{"formula": "AuCu2In2", "sg": "I4mm, no. 107", "xc": "r²SCAN", "electronic density of states near the Fermi level (within about 0.2 eV) [states/eV per atom]": 0.342}
{"formula": "HfWV2C4", "sg": "C2/m, no. 12", "xc": "GGA-PBEsol", "bulk modulus [GPa]": 307}
{"formula": "WMo2TaSe8", "sg": "P3m1, no. 156", "xc": "LDA", "computed VBM–CBM gap [eV]": 0.00}
{"formula": "Cs2GeCl5Br", "sg": "I4mm, no. 107", "case": "uniaxial strain ∥ [001]: +1.5%", "xc": "GGA-PBEsol", "hole effective mass (harmonic mean over directions) [m₀]": 1.355, "strain-induced change in total energy [meV atom⁻¹]": 0.040, "uniaxial normal stress (compression negative) [GPa]": 0.184}